Q: What does r2SCAN+U give for LiCrSi2O6 [C2/c]?
A: The electron density of states mass is 9.6 m_e, the effective density of conduction states at 300 K is 7.5e+20 per cm³, the distance to the next conduction band of its spin is 0.00 eV, the hole mass is 14 m_e, the hole density of states mass is 14 m_e and the effective density of valence states at 300 K is 1.4e+21 per cm³.

Task: estimate the r²SCAN result for HfWGa [Pmmn].
Answer: nearest neighbours (W–Ga) 2.66 Å and nearest neighbours (Hf–Ga) 2.77 Å

Q: What does r²SCAN give for trigonal Cd2Ru(CN)6 (cadmium hexacyanoruthenate(II)) [P-31m, no. 162]?
A: The bulk over shear modulus is 3.04, the longitudinal sound speed is 5.18 km/s, the transverse sound speed is 2.48 km/s, the mean sound speed is 2.79 km/s, the Debye temperature is 333 K and the minimum lattice thermal conductivity is 0.91 W/(m K).

Task: estimate the r2SCAN+rVV10 result for BaAgSn2S4 [Cmcm].
Answer: reflectance (450 nm) 37 %, reflectance (550 nm) 33 %, reflectance (633 nm) 31 % and reflectance (650 nm) 30 %

Task: estimate the r²SCAN result for orthorhombic ZrNb2As [Cmcm, no. 63].
Answer: interband ε2 (0.5 eV) 35, interband ε2 (0.75 eV) 35, interband ε2 (1 eV) 33, interband ε2 (1.25 eV) 30, interband ε2 (1.5 eV) 27 and interband ε2 (2 eV) 22

Q: What does HSE give for orthorhombic SrEr2O4 [Pnma, no. 62] (remark: 4f levels left out)?
A: The calculated least direct gap is 5.33 eV.

Task: estimate the r²SCAN result for Nb2Mo3 [P4/mmm].
Answer: volume 16.5 Å³ per atom

Task: estimate the r2SCAN+U+rVV10 result for orthorhombic KTl2VCl5 [Immm, no. 71].
Answer: mean electron effective mass 1.90 electron masses

Task: estimate the r2SCAN+U+rVV10 result for trigonal RbTlWBr6 [P-31c, no. 163].
Answer: nearest neighbours (W–Br) 2.56 Å, nearest neighbours (Tl–Br) 3.29 Å and nearest neighbours (Rb–Br) 3.37 Å

Task: estimate the r²SCAN result for tetragonal La5Zn4In [P4/mmm, no. 123].
Answer: bulk modulus 49 GPa

Q: What does r2SCAN+rVV10 give for Ba7BiSb2O2 [I4/mmm]?
A: The interband ε2 (0.5 eV) is 13, the interband ε2 (0.75 eV) is 4.8, the interband ε2 (1 eV) is 1.7, the interband ε2 (1.25 eV) is 0.93, the interband ε2 (1.5 eV) is 0.91 and the interband ε2 (2 eV) is 3.6.

Q: What does r²SCAN give for orthorhombic ZrGa [Cmcm, no. 63]?
A: The unscreened plasma energy of free electrons is 4.06 eV, the least unscreened plasma energy over polarisations is 2.89 eV, the lowest plasmon is 15.73 eV, the sunlight absorbed by an opaque piece is 50 %, the daylight through a 10 nm film is 35 % and the width of hyperbolic range is 0.00 eV.